{"formula": "monoclinic ordered Cd0.25Zn0.75O", "sg": "Cm", "xc": "SevenNet-l3i5 (machine-learned potential)", "volume [Å³ per atom]": 13.5}
{"formula": "Y2PF3", "sg": "Cmmm", "xc": "r2SCAN", "volume [Å³ per atom]": 23.9}
{"formula": "Hf2VS3Te3", "sg": "Cm", "xc": "rev-vdW-DF2", "remark": "doubtful", "volume [Å³ per atom]": 24.0}
{"formula": "monoclinic ordered W0.75Mo0.25S0.5Se1.5", "sg": "Pm", "xc": "GFN1-xTB (tight binding)", "volume [Å³ per atom]": 18.5}